Simulation summary

Formula; Symmetry; System; Functional; Result
Mo2MnB2; P4/mbm; (110) surface, ending in Mo over 2 Mn; r2SCAN; electron work function 4.60 eV
LaNiPdSi2 (1 0 1) surface; I-4m2; half a plane of La termination above Ni and, on the other side, half a plane of La termination above Pd; r2SCAN; "γ_avg 1.49 J m-2; mean direction-averaged surface stress (tensile positive) 1.4 N/m"
Li2ZrI6; R-3; -; HSE06; calculated single-layer band gap 2.70 eV
HoPd2Ge2; I4/mmm; (103) surface, ending in Pd over Ge; r2SCAN; electron work function 4.25 eV